Calculated properties

| Compound | Space group | System | Theory | Remark | Result |
|---|---|---|---|---|---|
| gallium mononitride | - | Re on the Ga site (Re(Ga)), 1 × 10^20 defects per cm^3, each with charge +2 and 2 unpaired electrons, no phonon scattering by free carriers | r2SCAN + T-matrix and Boltzmann transport | this method missed its lab check on dopants that give free carriers; the defect's scattering is probably a little low; leaves out scattering by the defect's spin or reorientation | mean phonon-defect scattering rate from the force-constant change alone (1 THz) 0.039 ns⁻¹; mean phonon-defect scattering rate from the force-constant change alone (1.5 THz) 0.21 ns⁻¹; mean phonon-defect scattering rate from the force-constant change alone (2 THz) 0.69 ns⁻¹; mean phonon-defect scattering rate from the force-constant change alone (3 THz) 4.2 ns⁻¹; mean phonon-defect scattering rate from the force-constant change alone (4 THz) 32 ns⁻¹; mean phonon-defect scattering rate from the force-constant change alone (6 THz) 39 ns⁻¹ |
| initially bare hexagonal La2O3(0001), after adsorbing 0.8 HCl per nm² | - | 1.20 nm² cell | r2SCAN+rVV10 | - | mean Bader charge before the modification (surface O bonded to 1 H of the added atoms) -1.38 e; mean Bader charge after the modification (surface O bonded to 1 H of the added atoms) -1.34 e; mean length of the intact back bonds to La before the modification (surface O bonded to 1 H of the added atoms) 2.347 Å; mean length of the intact back bonds to La after the modification (surface O bonded to 1 H of the added atoms) 2.542 Å |
| aluminium nitride | - | Sc–O defect pair (Sc(Al)–O(N)), charge 0, spin 1/2, about C1 symmetry, nucleus: Al with 4 N at 1.87 to 1.90 Å, 5.28 Å from the atom with the most spin | PBEsol on HSE06 geometries | - | quadrupole coupling eQVzz/h of ²⁷Al 1.87 MHz; net spin on the atom (in its Voronoi cell) 0.012 electrons |
| α-cristobalite SiO2(101) with 4.9 OCH3 per nm² | - | Cl atom (bonded to Hf; one of 4 alike) of intact adsorbed HfCl4, coverage 0.61 per nm² | r2SCAN ΔSCF on r2SCAN+rVV10 geometries | its lab check passed, but had no case like this | core-level Cl 2p3/2 binding energy (from the vacuum level of the adsorbate-free surface, calibrated to one measured line) 203.03 eV |
| the gas-phase ligand exchange Cu(P(CH3)3)(acac) + SiH3N(CH3)2 → Cu(N(CH3)2)(P(CH3)3) + SiH3OC(CH3)(CHC(CH3)(O)) | - | acac: acetylacetonate | r2SCAN-D4//ωB97X-D3(BJ) | not checked against measurements; the saddle lies below the separated products | activation enthalpy at 298 K (from separated reactants, singlet path) 28.0 kJ/mol |
| substitutional Pd on the Ni site in amorphous Ni₅₅W₄₅ | - | averaged over sites | r²SCAN | this method missed its lab check; a learned potential made the glass; some hops end in hardly any well; only 2 sites gave a value; sites were chosen for an easy hop of the host's atom | activation energy of the vacancy hop relative to Ni's own (barrier difference less binding) -0.10 eV |
| Ag diffusion along the coincidence interface of Cu(111) with β-Si3N4(0001) | - | matched at 9:1 surface cells, rotated by 0°, Si3N4 strained by -0.3% and -0.3% | r²SCAN | this method missed its lab check; an idealized interface | energy of the substitutional Ag above the most stable state of Ag there 0.00 eV; energy of the pair of substitutional Ag and a vacancy on Cu sites above the most stable state of Ag there 0.45 eV; energy of the Ag interstitial or interstitialcy above the most stable state of Ag there 0.55 eV |
| Ca,Ta-codoped polar orthorhombic ZrO₂ (Pca2₁) with 6.25% Ca and 12.5% Ta on the cation sites | - | zero stress, single Zr₂₆Ta₄Ca₂O₆₄ SQS, homogeneous polarization switching via Pbcm, O ions crossing the cation planes | r²SCAN | not checked against measurements | switching barrier 140.9 meV per formula unit; energy of the reversed state relative to the start, with the dopants left in place 3.5 meV per formula unit; spontaneous polarization (half the charge switched along c) 70.4 μC/cm² |
| amorphous SiC:H dielectric whose H atomic fraction is 42% (represented by Si₄₀C₄₄H₆₀) | - | reaction Si-H + HBr → Si-Br + H2 of one molecule with one Si-H bond, one 1.49 Å bond chosen for a low-energy saddle point, first coordination shell 1 H + 3 C around the attacked Si and 1 Si around the leaving H | rev-vdW-DF2 on r2SCAN+rVV10 geometries | the same calculation in r2SCAN+rVV10 missed its lab check on reaction energies; the glass is a bond-switching model | reaction energy (from the free gas and the empty glass, with the by-product removed to the gas, negative if favourable) -0.72 eV |
| hafnium zirconate | Pc | Ti–Al defect pair (Ti(Hf)–Al(Hf)), polar orthorhombic phase, Hf and Zr in alternate (001) planes, charge 0, spin 1/2, about C1 symmetry, nucleus: Zr with 7 O at 2.05 to 2.34 Å, 3.57 Å from the atom with the most spin | PBEsol on HSE06 geometries | a lower, rearranged state exists | quadrupole coupling eQVzz/h of ⁹¹Zr -27.6 MHz; net spin on the atom (in its Voronoi cell) 0.000 electrons |
| orthorhombic dinickel silicide | Pnma | P bound to the Si vacancy, Si vacancy creation plus P insertion beside 9 Ni, chemical potentials set by P2 gas and pure silicon | r²SCAN | not checked against measurements | solution energy (without zero-point energy) -0.58 eV; solution energy (with zero-point energy) -0.54 eV |
| Co on the Rh site at the coincidence interface between RhAl(110) and O-terminated α-quartz SiO₂(0001) | - | interfacial solute density of one atom per 1.25 nm², 10:6 surface cells in coincidence at 0°, SiO₂ side strained by 0.9% and -1.1% | RPBE | not checked against measurements; an idealized interface, with no sites tried inside the SiO2; the partner has distorted | segregation energy from a substitutional site in bulk RhAl (negative if bound) (most stable site) -1.25 eV |